First-principles data

Cu (Fm-3m), (111) cleavage through a layer of substitutional S on Cu sites, 6.03 S per nm² or 1 per 3 primitive cells of the plane, neutral cell, cut between atomic planes 2.06 Å apart / r2SCAN / rigid-body separation energy E_sep at a crack opening of 0.25 Å 0.158 J/m^2 / rigid-body separation energy E_sep at a crack opening of 0.45 Å 0.387 J/m^2 / rigid-body separation energy E_sep at a crack opening of 0.65 Å 0.623 J/m^2 / rigid-body separation energy E_sep at a crack opening of 0.9 Å 0.887 J/m^2 / rigid-body separation energy E_sep at a crack opening of 1.4 Å 1.278 J/m^2 / rigid-body separation energy E_sep at a crack opening of 2.2 Å 1.577 J/m^2